First-principles data

[GGA-PBEsol] trigonal AgPd2AuSn2 in #156: formation energy = -0.27 eV per atom
[GGA-PBEsol] orthorhombic YScInN3 in #65: formation energy = -1.42 eV per atom
[PW91] half-Heusler MgNiBi: density of states within about 0.2 eV of the Fermi level = 0.477 states/eV per atom, mean Fermi velocity = 6.809 10⁵ m/s
[PET-MAD-S 1.6 (machine-learned potential)] rhombohedral InBN2 in #166: volume = 9.1 Å³ per atom